When hexagonal AlGaTh (space group P-6m2) is calculated with r2SCAN, the number of electrons in occupied 6d states per Th atom is 2.9, the DOS-weighted average of E − E_F over occupied Th 6d states is -2.21 eV, the number of electrons in occupied 5f states per Th atom is 0.3, the DOS-weighted average of E − E_F over occupied Th 5f states is -1.81 eV, the number of electrons in occupied 4s states per Ga atom is 0.9 and the DOS-weighted average of E − E_F over occupied Ga 4s states is -7.39 eV.
When cubic Ag4AlLa (space group F-43m) is calculated with r2SCAN, the number of electrons in occupied 5d states per La atom is 2.3, the centre of gravity of the occupied La 5d states with respect to the top of the valence band is -2.69 eV, the number of electrons in occupied 4f states per La atom is 0.2, the centre of gravity of the occupied La 4f states with respect to the top of the valence band is -1.77 eV, the number of electrons in occupied 4d states per Ag atom is 9.8 and the centre of gravity of the occupied Ag 4d states with respect to the top of the valence band is -5.00 eV.
When Rb2BaMo2O8 (space group R-3m) is calculated with r2SCAN, the number of electrons in occupied 2p states per O atom is 4.9 and the centre of gravity of the occupied O 2p states with respect to the top of the valence band is -1.32 eV.
When tetragonal NiRh2Ta (space group P4/mmm) is calculated with r2SCAN, the number of electrons in occupied 5d states per Ta atom is 3.8, the DOS-weighted average of E − E_F over occupied Ta 5d states is -3.57 eV, the number of electrons in occupied 3d states per Ni atom is 8.7, the DOS-weighted average of E − E_F over occupied Ni 3d states is -2.09 eV, the number of electrons in occupied 4d states per Rh atom is 8.3 and the DOS-weighted average of E − E_F over occupied Rh 4d states is -3.21 eV.
We ran r2SCAN+U on cubic LaMn4O12Sr3 (space group Im-3m) and found that its number of electrons in occupied 2p states per O atom is 5.1 and its DOS-weighted average of E − E_F over occupied O 2p states is -3.17 eV.
When rhombohedral CoIr2La6Rh (space group R3) is calculated with r2SCAN, the number of electrons in occupied 4d states per Rh atom is 8.4, the DOS-weighted average of E − E_F over occupied Rh 4d states is -2.45 eV, the number of electrons in occupied 5d states per Ir atom is 8.0 and the DOS-weighted average of E − E_F over occupied Ir 5d states is -2.69 eV.
When triclinic Co4FeLa2O15Sr3 (space group P1) is calculated with r2SCAN+U, the number of electrons in occupied 5d states per La atom is 1.1, the DOS-weighted average of E − E_F over occupied La 5d states is -3.20 eV, the number of electrons in occupied 4f states per La atom is 0.2, the DOS-weighted average of E − E_F over occupied La 4f states is -2.24 eV, the number of electrons in occupied 3d states per Co atom is 6.8 and the DOS-weighted average of E − E_F over occupied Co 3d states is -4.62 eV.
We ran r2SCAN on monoclinic COS2Y4 (space group P2/m) and found that its number of electrons in occupied 3p states per S atom is 4.7 and its DOS-weighted average of E − E_F over occupied S 3p states is -5.08 eV.
When monoclinic Te4Zr3 (space group C2/m) is calculated with r2SCAN+rVV10, the number of electrons in occupied 4d states per Zr atom is 3.1, the DOS-weighted average of E − E_F over occupied Zr 4d states is -2.54 eV, the number of electrons in occupied 5s states per Te atom is 1.7, the DOS-weighted average of E − E_F over occupied Te 5s states is -11.97 eV, the number of electrons in occupied 5p states per Te atom is 4.4 and the DOS-weighted average of E − E_F over occupied Te 5p states is -3.65 eV.
When orthorhombic As4S9Sr3 (space group Pna2_1) is calculated with r2SCAN, the number of electrons in occupied 4s states per As atom is 1.8, the centre of gravity of the occupied As 4s states with respect to the top of the valence band is -10.28 eV, the number of electrons in occupied 4p states per As atom is 2.7, the number of electrons in occupied 3p states per S atom is 4.8 and the centre of gravity of the occupied S 3p states with respect to the top of the valence band is -2.50 eV.
When hexagonal Co6FeZn (space group P-6m2) is calculated with r2SCAN, the number of electrons in occupied 3d states per Fe atom is 6.7, the DOS-weighted average of E − E_F over occupied Fe 3d states is -2.87 eV, the number of electrons in occupied 3d states per Co atom is 7.8, the DOS-weighted average of E − E_F over occupied Co 3d states is -2.71 eV, the number of electrons in occupied 3d states per Zn atom is 9.9 and the DOS-weighted average of E − E_F over occupied Zn 3d states is -7.79 eV.
When orthorhombic Ir6MoTi5 (space group Immm) is calculated with r2SCAN, the number of electrons in occupied 3d states per Ti atom is 2.8, the DOS-weighted average of E − E_F over occupied Ti 3d states is -2.76 eV, the number of electrons in occupied 4d states per Mo atom is 5.3, the DOS-weighted average of E − E_F over occupied Mo 4d states is -2.48 eV, the number of electrons in occupied 5d states per Ir atom is 7.9 and the DOS-weighted average of E − E_F over occupied Ir 5d states is -3.48 eV.